Simulation summary

LaHfNbO6 in #163 | HSE06 | calculated direct gap E_g,dir 5.391 eV
TaNb2N3 in #44 | SevenNet-l3i5+D3(BJ) (machine-learned potential) (remark: without LO-TO splitting) | highest optical phonon frequency at Γ 505 cm-1